Calculated properties

## HgCd3O4 in #31
HSEsol results
net magnetic moment μ: 0.0 μ_B/atom

## Ti5SiSb2 in #140
r2SCAN results
net magnetic moment μ: 0.0 μ_B/atom

## W15RhC16 in #42
r2SCAN results
net magnetic moment μ: 0.0 μ_B/atom

## Co2AlGe2 in #164
r2SCAN results
net magnetic moment μ: 0.0 μ_B/atom